Computed values

diamond cubic Si [Fd-3m], Au on Si's site next to N on Si's site, charge 0, spin 1, about C3v symmetry, nucleus: Si with 4 Si at 2.34 to 2.36 Å, 3.82 Å from the atom with the most spin, mean of 3 alike | HSE06 hybrid DFT (remark: the ground state is unsure) | ∫(ρ↑ − ρ↓) dV over the atom's Voronoi cell 0.006 electrons | net s-electron spin within the atom's projector augmented-wave sphere -0.001 electrons | p-projected spin magnetization within the atom's PAW sphere -0.002 electrons | Nd↑ − Nd↓ in the atom's PAW sphere 0.002 electrons
low quartz (SiO2), B atom occupying a Si lattice site neighboring a P atom occupying a Si lattice site (B_Si–P_Si), charge +1, spin 1/2, about C1 symmetry, nucleus: Si with 4 O at 1.59 to 1.67 Å, 1.67 Å from the atom with the most spin | PBEsol on HSE06 geometries | ∫(ρ↑ − ρ↓) dV over the atom's Voronoi cell -0.003 electrons
4H-SiC, Cl atom occupying a C lattice site neighboring the C vacancy (Cl_C–V_C), 4H polytype, charge +2, spin 1/2, on the quasi-cubic site of C and the quasi-cubic site of C, about C1 symmetry, nucleus: C with 4 Si at 1.87 to 1.89 Å, 1.87 Å from the atom with the most spin, mean of 2 alike | r²SCAN on HSE06 geometries | ∫(ρ↑ − ρ↓) dV over the atom's Voronoi cell 0.054 electrons
HfO2 [Pca21], interstitial H next to interstitial H, charge +1, spin 1/2, about C1 symmetry, nucleus: Hf with 7 O at 2.03 to 2.27 Å, 4.65 Å from the atom with the most spin | PBEsol on HSE06 geometries (remark: this charge is never the stable one; the electron may be partly the host's own) | ∫(ρ↑ − ρ↓) dV over the atom's Voronoi cell 0.009 electrons
beta-Si3N4 [P63/m], P on Si's site next to interstitial H, charge -1, spin 1/2, about C1 symmetry, nucleus: P with 2 N at 1.74 to 1.76 Å, part of the defect and with the most spin | DD-PBE0 on HSE06 geometries (remark: this charge is never the stable one) | ∫(ρ↑ − ρ↓) dV over the atom's Voronoi cell 0.596 electrons